First-principles data

Q: What does LAK on r2SCAN geometries give for a Ga atom (bonded to 4 O at 1.83 to 1.87 Å) (the lower in coupling of 2 such) in amorphous mixed oxide of indium, gallium and zinc in the atomic proportions 1:4:1 (melt-quench model no. 8, without defects) (remark: such values missed their lab check; a learned potential made the glass)?
A: The quadrupole coupling C_Q of ⁷¹Ga is -13.3 MHz.

Q: What does DFT (r2SCAN) give for a Ga atom (bonded to 4 O; 3.62 Å from the defect) at an O vacancy (charge +2; the missing O was bonded to 3 Ga; nearest metals Ga at 2.0 Å, Ga at 2.0 Å, Ga at 2.3 Å, Ga at 2.8 Å and Ga at 3.0 Å) in amorphous In-Ga oxide (In:Ga = 1:5) (remark: such values missed their lab check; a learned potential made the glass)?
A: The quadrupole coupling C_Q of ⁷¹Ga is 17.6 MHz and the field-gradient asymmetry η is 0.07.